DFT results

formula	space group	functional	result
Gd2B4O9	#2	r2SCAN	Weiss constant θ -3.0 K
SrPd3AuIn intermetallic	#187	r2SCAN	hyperbolic window width 0.00 eV; average imaginary part of the interband relative permittivity (800–2500 nm) 25
RbFeCl3	C2/c	r²SCAN+U	elastic constant C44 0.7 GPa; elastic constant C55 1.8 GPa; elastic constant C66 5.6 GPa; elastic constant C15 0.1 GPa; elastic constant C25 0.8 GPa; elastic constant C35 3.6 GPa
Y3Ga3Cr2O12	Ia-3d	r²SCAN+U	heat of formation -3.0 eV per atom